Calculated properties

the reaction SiH3N(CH3)2* → SiH2N(CH3)2* + H* on Si-terminated CoSi2(111) precovered with 9.0 Cl per nm², 1.12 nm² cell / rev-vdW-DF2 (remark: the surface itself rearranges; the layer rearranges into a higher form than its reference, and a lower one may exist; may include a further rebuilding of the surface) / TS Si···H distance (bond cleavage): 2.05 Å / rigid-slab imaginary frequency at the first-order saddle point, given as a positive number: 665 cm-1 / net adsorbate charge at the transition state from Bader analysis: 0.10 e / zero-point energy contribution to the forward activation barrier: -0.05 eV
gaseous ZnPh, name: phenylzinc / G0W0@ωB97X-D3(BJ)//ωB97X-D3(BJ) (remark: not checked against measurements) / binding energy of occupied level 1, counted from the highest, with levels of like energy grouped: 7.4 eV / binding energy of occupied level 2, counted from the highest, with levels of like energy grouped: 9.1 eV / binding energy of occupied level 3, counted from the highest, with levels of like energy grouped: 10.0 eV / binding energy of occupied level 4, counted from the highest, with levels of like energy grouped: 10.8 eV / binding energy of occupied level 5, counted from the highest, with levels of like energy grouped: 12.1 eV / binding energy of occupied level 6, counted from the highest, with levels of like energy grouped: 12.4 eV
Ba-substituted m-phase Hf₀.₇₅Zr₀.₂₅O₂ (P21/c) with a Ba cation fraction of 6.25% and a compensating O-vacancy fraction of 3.12%, unstressed, disorder represented by a single Hf₂₃Zr₇Ba₂O₆₂ quasirandom cell / r2SCAN+rVV10 / density (ρ): 8.951 g/cm³ / effective polar phonon wavenumber: 332 cm-1
amorphous multicomponent oxide with In, Ga and Zn cations in a mole ratio of 3:2:1, O atom (neighbours Ga at 1.88 Å (which has 4 O), Ga at 2.02 Å (5 O), In at 2.29 Å (5 O), In at 2.39 Å (6 O)), undefected host, quenched structure no. 4, broadening width 1 eV, energies corrected to reproduce the experimental peak in ZnO / r2SCAN with half a core hole (remark: not checked against measurements; a learned potential made the glass) / O K-edge absorption cross section at the 1st of 4 peaks: 1.06 Mb / O K-edge absorption cross section at the 2nd of 4 peaks: 1.00 Mb / peak absorption cross section σ_peak at the oxygen K edge (3rd peak out of 4): 0.93 Mb / absolute height of the 4th of 4 oxygen K-edge XAS peaks: 0.66 Mb
dissociation of adsorbed Al(CH₃)₂ClF into Al(CH₃)₂Cl* and F* on Al-terminated ZrAl₃(110) (D0₂₃ structure) / rev-vdW-DF2 (remark: this method missed its lab check) / energy barrier for the surface reaction from the adsorbed initial state: 0.94 eV
OH-terminated anatase TiO₂(001) (4.7 terminal OH nm⁻²), C atom (in C8H20N2Ti; bonded to 2 H, N and C; one of 4 alike) of the adsorbed product of the step O-H* + O-Ti(NEt2)3* → (O)2Ti(NEt2)2* + HNEt2 (earlier: Ti(NEt2)4 binds at O-H and loses NEt2 as HNEt2), at a coverage of 0.78/nm² / r2SCAN on r2SCAN+rVV10 geometries (remark: the real surface's full reconstruction is left out; the product may have lower forms) / ground-state QTAIM charge of C: 0.33 e / Bader charge of C with the core hole (hole charge included): -0.72 e / Bader electrons gained by the adsorbate upon core-hole creation (overestimates the charge transfer): 0.19 / spread of initial-state C 1s binding-energy shifts over like sites (maximum minus minimum): 0.26 eV
amorphous multicomponent oxide with In, Ga and Zn cations in a mole ratio of 2:1:3, Zn atom (bonded to 3 O; to 4 O without the defect; 1.94 Å from the defect) at an O vacancy (charge 0; the missing O was bonded to 1 In and 3 Zn; nearest metals In at 1.4 Å, Zn at 1.9 Å, Zn at 2.0 Å, Zn at 2.2 Å and Zn at 3.2 Å) / HSE06 on r2SCAN geometries (remark: such values missed their lab check; a learned potential made the glass) / nuclear quadrupole coupling constant C_Q of ⁶⁷Zn: -16.0 MHz
monoclinic ZrO2 (P21/c), Cd on Zr's site, charge -1, spin 1/2, about C1 symmetry, nucleus: O with 2 Zr at 2.10 to 2.15 Å, 1 O at 2.39 Å and 1 Cd at 2.48 Å, with the most spin / HSE (remark: this charge is never the stable one) / isotropic hyperfine parameter a for ¹⁷O: -43.1 MHz / uniaxial hyperfine constant b of the oxygen-17 nucleus (A∥ = a + 2b): -111 MHz / ¹⁷O quadrupolar coupling constant CQ: -13.2 MHz / nuclear quadrupole coupling asymmetry η: 0.28 / spin-up minus spin-down electron count in the atom's Voronoi cell: 0.724 electrons / s contribution to the site's PAW-sphere spin magnetisation: 0.011 electrons